Calculated properties

Compound & Space group & Case & Theory & Remark & Result \\
\hline
β-copper(I) chloride & - & +3% biaxial strain in (0001), no Poisson relaxation & DFT-PBEsol & - & energy relative to the unstrained structure 11.52 meV atom⁻¹; average in-plane normal stress (+ tensile, − compressive) 3.370 GPa \\
monoclinic Zr$_{6}$TiGeO$_{16}$ & #5 & -3.6% biaxial strain in (001), no Poisson relaxation & DFT (r2SCAN) & doubtful & energy relative to the unstrained structure 47.77 meV atom⁻¹ \\
CuPt-ordered Ga$_{0.5}$Al$_{0.5}$As & - & +2.4% uniaxial strain parallel to [0001] & DFT-PBEsol & - & energy relative to the unstrained structure 5.049 meV atom⁻¹; stress along the uniaxial loading direction (positive for tension) 2.960 GPa \\
tetragonal Sr$_{2}$TiNbO$_{6}$ & #123 & biaxially strained by +1.5% in the (001) plane & MACE-MPA-0 (machine-learned potential) & - & energy relative to the unstrained structure 6.252 meV atom⁻¹; average in-plane normal stress (+ tensile, − compressive) 4.989 GPa \\
rhombohedral InGaPAs & #160 & biaxially strained by -0.5% in the (0001) plane & PET-OMat-S (machine-learned potential) & - & energy relative to the unstrained structure 0.452 meV atom⁻¹; average in-plane normal stress (+ tensile, − compressive) -0.595 GPa \\
hexagonal cesium titanium trichloride & #194 & -1.5% biaxial strain in (0001), no Poisson relaxation & PET-OMat-S (machine-learned potential) & - & energy relative to the unstrained structure 1.091 meV atom⁻¹; average in-plane normal stress (+ tensile, − compressive) -0.446 GPa \\
rhombohedral Bi$_{2}$RuFeO$_{6}$ & #146 & biaxially strained by +0.8% in the (0001) plane & MACE-MPA-0 (machine-learned potential) & - & energy relative to the unstrained structure -2.036 meV atom⁻¹; average in-plane normal stress (+ tensile, − compressive) -0.046 GPa \\
MgGeN2 & P3m1 & -2.25% biaxial strain in the (0001) plane, other dimensions held & DFT-PBEsol & - & energy relative to the unstrained structure 15.25 meV atom⁻¹; average in-plane normal stress (+ tensile, − compressive) -8.897 GPa \\
tetragonal ordered Zr$_{0.25}$Ti$_{0.75}$O$_{2}$ & #115 & uniaxial strain ∥ [110]: +1.5%, transverse dimensions constant & GFN1-xTB (tight binding) & - & energy relative to the unstrained structure 1.743 meV atom⁻¹; stress along the uniaxial loading direction (positive for tension) 3.353 GPa \\
monoclinic Cd$_{3}$SeTe$_{2}$ & #8 & +0.5% uniaxial strain parallel to [001] & MACE-MPA-0 (machine-learned potential) & - & energy relative to the unstrained structure 0.054 meV atom⁻¹; stress along the uniaxial loading direction (positive for tension) 0.102 GPa \\
MoSSe & - & sheet, +2% biaxial strain in its plane & Stillinger-Weber (force field) & - & energy relative to the unstrained structure 9.050 meV atom⁻¹; average in-plane stress (tensile positive) 2.304 N/m \\
orthorhombic Ba$_{2}$CaNb$_{3}$O$_{9}$ & #65 & -1% uniaxial strain parallel to [100] & PET-OMAD-S (machine-learned potential) & - & energy relative to the unstrained structure 0.842 meV atom⁻¹; stress along the uniaxial loading direction (positive for tension) -1.972 GPa \\
ordered GaSe$_{0.25}$S$_{0.75}$ & - & isolated sheet, uniaxial strain of +1.6% in the sheet plane, transverse to the shortest primitive vector, no Poisson relaxation & PET-OMat-S (machine-learned potential) & - & energy relative to the unstrained structure 1.645 meV atom⁻¹; σ$_{2D}$ (uniaxial, tensile positive) 1.105 N/m \\
monoclinic In$_{6}$Ga$_{2}$Se$_{5}$S$_{3}$ & #6 & biaxially strained by -2.4% in the (001) plane & PET-OMat-S+D3(BJ) (machine-learned potential) & - & energy relative to the unstrained structure 9.030 meV atom⁻¹; average in-plane normal stress (+ tensile, − compressive) -2.297 GPa \\
Ga6PAs2Sb3 & Pm & +0.75% uniaxial strain along [001] & PET-MAD-S 1.6 (machine-learned potential) & - & energy relative to the unstrained structure 0.437 meV atom⁻¹; stress along the uniaxial loading direction (positive for tension) 0.732 GPa \\
CdZn2S2Te & P3m1 & +1% biaxial strain in the (11-20) plane & PET-OMat-S (machine-learned potential) & - & energy relative to the unstrained structure 1.445 meV atom⁻¹; average in-plane normal stress (+ tensile, − compressive) 0.918 GPa \\
rock-salt GaN & Fm-3m & -4.5% biaxial strain in the (001) plane & PBE+D2 & - & energy relative to the unstrained structure 48.72 meV atom⁻¹; average in-plane normal stress (+ tensile, − compressive) -20.18 GPa \\
rhombohedral Ga$_{2}$Al$_{3}$As$_{3}$Sb$_{2}$ & #160 & biaxially strained by +3% in the (11-20) plane & SevenNet-l3i5 (machine-learned potential) & - & energy relative to the unstrained structure 14.21 meV atom⁻¹; average in-plane normal stress (+ tensile, − compressive) 2.808 GPa \\
h-boron nitride & - & -2.4% uniaxial strain parallel to [1-100] & rVV10 & - & energy relative to the unstrained structure 13.82 meV atom⁻¹; stress along the uniaxial loading direction (positive for tension) -20.39 GPa \\
AsSbSeTe$_{2}$ & - & isolated sheet, biaxially strained in plane by +1.5% & DFT-PBEsol & - & energy relative to the unstrained structure 3.697 meV atom⁻¹; average in-plane stress (tensile positive) 1.361 N/m \\
rhombohedral LiInHf$_{2}$O$_{6}$ & #146 & -2% uniaxial strain parallel to [0001] & DFT-PBEsol & - & energy relative to the unstrained structure 2.537 meV atom⁻¹; stress along the uniaxial loading direction (positive for tension) -3.084 GPa \\
rhombohedral nickel(II) bromide & #166 & +2.4% biaxial strain in (0001), no Poisson relaxation & CHGNet 0.3.0+D3(BJ) (machine-learned potential) & - & energy relative to the unstrained structure 4.803 meV atom⁻¹; average in-plane normal stress (+ tensile, − compressive) 1.353 GPa \\
TaWS3Se & - & sheet, -2% uniaxial strain in its plane, at right angles to a shortest lattice vector & PET-OMAD-S (machine-learned potential) & - & energy relative to the unstrained structure 3.784 meV atom⁻¹; σ$_{2D}$ (uniaxial, tensile positive) -2.023 N/m \\
monoclinic ordered Zn$_{0.25}$Cd$_{0.75}$S & #8 & +2% uniaxial strain parallel to [001] & PBE+D3(BJ) & - & energy relative to the unstrained structure 1.538 meV atom⁻¹; stress along the uniaxial loading direction (positive for tension) 1.023 GPa \\
Al₁₂MoTaTi₂ & No. 123 & under +4.5% shear between [110] and [001] & EAM (force field) & doubtful: it relaxed to a cell whose proportions differ from the given one's by over 8% & energy relative to the unstrained structure 3.196 meV atom⁻¹; shear stress component 1.346 GPa \\
monoclinic InGaSnO$_{5}$ & #10 & -4.5% biaxial strain in (001), no Poisson relaxation & DFT-PBE & - & energy relative to the unstrained structure 63.77 meV atom⁻¹; average in-plane normal stress (+ tensile, − compressive) -18.02 GPa \\
tetragonal BTO & - & -1.5% uniaxial strain parallel to [001] & DFT-PBE & - & energy relative to the unstrained structure 0.670 meV atom⁻¹; stress along the uniaxial loading direction (positive for tension) -0.895 GPa \\
orthorhombic Ti$_{3}$MoAl$_{8}$ & #44 & uniaxial strain ∥ [100]: -3%, transverse dimensions constant & EAM (force field) & - & energy relative to the unstrained structure 3.999 meV atom⁻¹; stress along the uniaxial loading direction (positive for tension) -2.805 GPa \\
monoclinic palladium diantimonide & #15 & -3.6% biaxial strain in (001), no Poisson relaxation & DFT-PBE & - & energy relative to the unstrained structure 34.78 meV atom⁻¹; average in-plane normal stress (+ tensile, − compressive) -6.257 GPa \\
rhombohedral Ti$_{4}$MoN$_{5}$ & #166 & biaxially strained by -2% in the (0001) plane & PET-OMat-S (machine-learned potential) & - & energy relative to the unstrained structure 9.933 meV atom⁻¹; average in-plane normal stress (+ tensile, − compressive) -8.500 GPa \\
WMoS2Se2 & P-6m2 & -1.5% biaxial strain in the (0001) plane & GFN1-xTB (tight binding) & - & energy relative to the unstrained structure 5.135 meV atom⁻¹; average in-plane normal stress (+ tensile, − compressive) -3.094 GPa \\
orthorhombic BeBrCl & #55 & uniaxial strain ∥ [001]: -3%, transverse dimensions constant & MACE-MPA-0+D3(BJ) (machine-learned potential) & - & energy relative to the unstrained structure 3.747 meV atom⁻¹; stress along the uniaxial loading direction (positive for tension) -1.581 GPa \\